Relaxed structures from a DFT study of an ordered monolayer of the phosphonic acid C8H19O3P (R-PO(OH)2 → RPO3H* + ½ H2, R = octyl) on bare Au(111)

They can include metastable forms, forms that only their symmetry keeps from distorting, and reference structures, such as a clean host or a free molecule. Many lattices were held, and may come from another functional. Learned potentials proposed many of the starting structures, and made any amorphous part.

A slab (28 Au, 16 C, 36 H, 6 O and 2 P atoms), relaxed in rev-vdW-DF2 with the first 14 atoms held:
88
Lattice="-2.8994 10.0437 0 -4.3491 -2.5109 0 0 0 42" pbc="T T F"
Au -4.349 -0.837 1
Au -1.45 -0.837 1
Au -2.899 1.674 1
Au -4.349 4.185 1
Au -1.45 4.185 1
Au -5.799 6.696 1
Au -2.899 6.696 1
Au -2.899 -1.674 3.367
Au -4.349 0.837 3.367
Au -1.45 0.837 3.367
Au -5.799 3.348 3.367
Au -2.899 3.348 3.367
Au -4.349 5.859 3.367
Au -2.899 8.37 3.367
Au -2.888 0.001 5.744
Au -4.352 2.547 5.713
Au -1.444 2.526 5.727
Au -2.922 5.077 5.741
Au -4.339 -2.489 5.776
Au -5.795 5.039 5.791
Au -4.33 7.58 5.807
Au -2.864 1.746 8.034
Au -4.338 -0.87 8.117
Au -4.353 4.194 8.144
Au -1.457 4.231 8.051
Au -5.771 6.706 8.181
Au -2.886 6.722 8.211
Au -4.325 9.203 8.201
O -3.922 0.638 9.964
O -1.461 -0.097 10.37
O -3.516 3.972 10.406
O -2.902 6.504 10.578
P -2.774 0.407 10.985
H -5.942 5 10.964
P -3.71 5.32 11.128
O -5.257 5.735 11.077
H -2.874 2.597 11.209
H -3.925 -1.522 11.62
O -2.548 1.799 11.737
C -3.332 -0.8 12.213
H -4.36 8.18 12.198
H -5.549 2.089 12.362
H -4.036 -0.3 12.903
C -3.279 5.065 12.864
C -5.1 8.514 12.946
H -3.696 4.08 13.13
H -5.797 3.644 13.178
C -1.775 5.101 13.164
H -5.524 7.598 13.395
H -3.813 5.82 13.464
H -1.11 0.228 13.623
H -2.504 8.297 13.87
C -1.497 -0.723 14.037
H -3.668 1.864 14.261
H -1.665 3.349 14.415
C -1.475 4.435 14.51
C -3.248 8.525 14.66
H -2.227 -0.442 14.822
C -4.407 2.156 15.032
H -3.634 7.544 15.004
H -4.259 3.239 15.21
H -2.197 4.804 15.265
H -6.53 7.695 15.524
H -5.002 5.691 15.589
C -6.901 6.698 15.835
H -4.205 0.309 16.143
H -1.968 1.508 16.225
C -4.13 1.398 16.331
C -5.743 5.87 16.394
H -3.291 9.395 16.639
H -6.119 4.868 16.682
C -2.774 1.718 16.955
H -4.927 1.63 17.064
H -2.716 2.804 17.163
H -3.127 5.485 17.345
H -4.662 7.506 17.308
C -5.04 6.506 17.594
H -2.514 -0.143 18.025
C -3.89 5.649 18.125
C -2.507 0.942 18.245
H -0.334 1.149 18.246
H -4.253 4.657 18.445
H -5.779 6.678 18.398
H -3.343 1.11 18.948
C -1.191 1.324 18.917
H -3.392 6.12 18.987
H -1.182 2.393 19.187
H -1.021 0.745 19.838
